Crystal & System & Functional & Remark & O 1s BE shift (initial state only) vs. mean O BE of the defect-free film [eV] & Initial-state chemical shift of the O 1s XPS binding energy from the same atom's defect-free value [eV] \\
\hline
low-density amorphous structure of InGaZnO₄ at 5.53 grams per cubic centimetre & O atom (bonded to 4 In; 3.59 Å from the defect) at an O vacancy holding one H (charge +1; as H on metal; the missing O was bonded to 2 In and 1 Zn; nearest metals In at 2.1 Å, In at 2.1 Å, Zn at 2.7 Å, Zn at 3.6 Å and Zn at 3.6 Å) & r2SCAN & not checked against measurements; a learned potential made the glass; without the cell's charged background, about 0.2 eV higher per unit of positive charge; with the core hole its sign may differ & 0.01 & 0.10 \\